Computed values

Sn2HgBi2 [P-1], (001) slab, 5.7 Å thick; DFT (PBEsol); WF: 4.24 eV